orthorhombic NbNa3Se2Te2 in Fmm2, #42
functional: PBEsol+D3(BJ)
hole mass (harmonic mean over directions): 0.377 m_e

Hf2ZrVN4 in Pmmm, at 9 GPa
functional: MACE-MPA-0 (machine-learned potential)
volume: 10.9 Å³ per atom

orthorhombic Co5WTa2 in Pmmm, #47
functional: r2SCAN meta-GGA
volume: 12.6 Å³ per atom

tetragonal Co4EuP3 in P4/mmm, #123, ε_biax = -2% in the (001) plane
functional: r2SCAN meta-GGA
net magnetic moment: 0.86 μB per atom

hexagonal AsS in P6_3/mmc, #194, at 4.5 gigapascals
functional: TASK
remark: doubtful
mean Fermi velocity: 10.52 10⁵ m/s

tetragonal NpBr4 in I4_1/amd, #141, ε_biax = +2.25% in the (100) plane
functional: DFT (PBEsol)
net magnetic moment: 0.60 μB per atom

LiAg4Zn4 in I4/mmm
functional: HSE06 hybrid DFT
volume: 15.9 Å³ per atom

tetragonal Zn4Lu in I4/mmm, #139
functional: PET-OMAD-S (machine-learned potential)
remark: without LO-TO splitting
highest zone-center phonon frequency: 264 cm⁻¹

tetragonal NbTiCrN3 in I4mm, #107
functional: DFT (PBEsol)
remark: not the ground state
volume: 9.5 Å³ per atom

cubic CuCo4Ti in F-43m, #216
functional: r2SCAN meta-GGA
remark: doubtful; without LO-TO splitting
highest zone-center phonon frequency: 408 cm⁻¹

trigonal Al3Ga5Se5S3 in P3m1, #156, at 4.5 gigapascals
functional: TASK
computed smallest direct gap: 2.708 eV

Pb3CdS2Se2 in R3m, -0.75% biaxial strain in the (11-20) plane
functional: DFT (PBEsol)
computed band gap: 0.37 eV